Computed values

DFT-LDA run on SrPO3F (P21/c), S replacing F, site fraction 1/4 finished: total magnetic moment per cell = 1 μB, largest on-site spin moment = 0.429 μB
HSE06 hybrid DFT run on Ga3As2Sb(110) surface (Cmc21), film thickness 12.1 Å finished: computed direct band gap = 1.629 eV
HISS run on Pt2Ge (P31m) (remark: doubtful) finished: near-Fermi-level density of states (DOS, window half-width ≈ 0.4 eV) = 0.141 states/eV per atom
TM run on Mg2Cu3Ge (R-3m), As replacing Ge, site fraction 1/4 (remark: doubtful: it includes the strain energy of another functional's geometry) finished: energy of substitution = 0.16 eV
r2SCAN meta-GGA run on LiAs (P21/c) finished: computed direct band gap = 0.991 eV
r2SCAN meta-GGA run on CdZnTe2 (C2), Ag replacing Cd (site 2 of 3), site fraction 1/9 finished: a = 6.282 Å, unit-cell parameter b = 19.11 Å, lattice constant c = 6.304 Å, mean dopant-site bond length (CN = 4) = 2.760 Å, relative change in volume per atom = -0.726 %
HSE12s run on RbAmO2F2 (R-3m) finished: total magnetic moment per atom = 0.67 μB per atom
HSE06 hybrid DFT run on Si4C (C2), B substituting for C, 1 in 8 finished: computed widest gap in the density of states around EF = 0.855 eV, computed gap between the highest occupied and lowest unoccupied levels = 0.000 eV [lab value: Si0.8C0.2 (alloy, amorphous): band gap 2.0 eV (film, plasma-deposited from SiH4 and C2H4)]
vdW-DF-C09 run on Au8Cu4Bi (C2/m), neutral antisite Bi on the Au sublattice (site 2 of 4), relative to the pure elements, supercell of 26 atoms (remark: doubtful: it includes the strain energy of another functional's geometry) finished: formation energy E_f = 0.28 eV
HSE06 hybrid DFT run on Cu2MoO5 (C2/m) finished: computed band gap Eg = 2.74 eV
r²SCAN+rVV10 run on Fe6In2SnPb3 (Imm2) (remark: not the ground state; doubtful: it includes the strain energy of another functional's geometry) finished: formation enthalpy = 0.21 eV per atom
GW (G₀W₀@r²SCAN) run on In2TeSe (P-3m1), two-dimensional (2D) nanosheet, 1-layer finished: computed band gap Eg = 2.59 eV